Q: What does r2SCAN with HSE06 band edges give for a Cl_{i} center in zircon-type HfSiO4 (in the growth that favours it most)?
A: The formation energy with Fermi level at valence band top (charge +5) is 1.57 eV, the formation energy with Fermi level at valence band top (charge +4) is 1.40 eV, the formation energy with Fermi level at valence band top (charge +2) is 4.18 eV, the formation energy with Fermi level at valence band top (charge +1) is 4.90 eV, the formation energy with Fermi level at valence band top (charge 0) is 7.58 eV and the formation energy with Fermi level at valence band top (charge -1) is 10.15 eV.